Computed values

SevenNet-0 (machine-learned potential) run on ordered Ta₃ZnGa₀.₅Al₁.₅ (#5) finished: energy of formation = -0.17 eV/atom
LDA run on ordered Mg₀.₅Zn₀.₅RbF₃ (#225) finished: energy of formation = -3.13 eV/atom